Simulation summary

[rSCAN] orthorhombic BaMgLa2O5 in Immm, #71: hole mass (harmonic mean over directions) = 2.067 m_e
[DFT (PBEsol)] monoclinic Sc2In2Al3N7 in Cm, #8 (remark: doubtful): hole mass (harmonic mean over directions) = 1.065 m_e
[DFT (LDA)] rhombohedral InAl3PSb3 in R3m, #160: hole mass (harmonic mean over directions) = 0.163 m_e
[MGGAC] trigonal Ga4AlBP6 in P3m1, #156: hole mass (harmonic mean over directions) = 0.304 m_e
[DFT (PBEsol)] trigonal ScInPbCl6 in P312, #149 (remark: doubtful): hole mass (harmonic mean over directions) = 1.651 m_e
[rVV10] triclinic C2H8ClN5O in P-1, #2, -4.5% [001] uniaxial strain (remark: doubtful: the cell isn't fully relaxed): hole mass (harmonic mean over directions) = 4.188 m_e, energy relative to the unstrained cell = 2.475 meV/atom, uniaxial stress, positive in tension = -1.813 GPa
[MGGAC] TlIBr6 in P-1 (remark: doubtful): hole mass (harmonic mean over directions) = 1.238 m_e
[optB86b-vdW+U] triclinic Au2InAlSSe3 in P1, #1: hole mass (harmonic mean over directions) = 0.547 m_e
[DFT (PBEsol)] trigonal MoInO4 in P-3m1, #164: hole mass (harmonic mean over directions) = 2.112 m_e
[GFN1-xTB (tight binding)] monoclinic SnSi5N8 in Pm, #6, [010], [001] shear strain component = +2.25%: hole mass (harmonic mean over directions) = 2.177 m_e, energy relative to the unstrained cell = 1.090 meV/atom, shear stress = 1.345 GPa
[DFT (LDA)] Cs2RbIrO6 in Fm-3m (remark: doubtful): hole mass (harmonic mean over directions) = 5.601 m_e
[DFT (LDA)] monoclinic Pb3ZnSSe3 in Cm, #8: hole mass (harmonic mean over directions) = 0.420 m_e
[hybrid DFT (HSE06)] dolomite CaMgC2O6 in R-3, #148, +0.8% [11-20] uniaxial strain (remark: doubtful): hole mass (harmonic mean over directions) = 3.800 m_e
[r²SCAN+D3(BJ)] rhombohedral Li2CaPbCl6 in R3, #146 (remark: doubtful): hole mass (harmonic mean over directions) = 2.791 m_e
[DFT (LDA)] monoclinic F in C2/m, #12 (remark: doubtful): hole mass (harmonic mean over directions) = 3.426 m_e
[r²SCAN+D3(BJ)] monoclinic C5FeO5 in C2/c, #15, under 1 GPa pressure (remark: doubtful): hole mass (harmonic mean over directions) = 5.704 m_e